Calculated properties

Q: What does SevenNet-0 (machine-learned potential) give for MgO₄Zn₃ (space group Cm) (Cm order with 46% unlike pairs)?
A: The energy relative to the Cm ordering with 42% unlike pairs is 1.559 meV atom⁻¹.

Q: What does PET-OMAD-S (machine-learned potential) give for GaAl3As4 (space group Cm) (Cm order with 46% unlike pairs)?
A: The energy relative to the Cm ordering with 42% unlike pairs is 0.316 meV atom⁻¹.

Task: estimate the GFN1-xTB (tight binding) result for AlGa₃N₄ (space group Pm).
Answer: energy relative to the Cm ordering with 42% unlike pairs 0.458 meV atom⁻¹